Within GGA-PBE, GeSi5P7N [Pm, monoclinic] is found to have an average distance from N to its 3 nearest neighbors of 1.771 Å and an average distance from P to its 3 nearest neighbors of 2.282 Å.